DFT results

Hg4Zn4Se5S3 (P1) | r2SCAN+D4 (remark: doubtful: it includes the strain energy of another functional's geometry) | energy of mixing ΔE_mix (reference states: HgZnS2 and HgZnSe2, both in space group Pna21): 1.638 meV atom⁻¹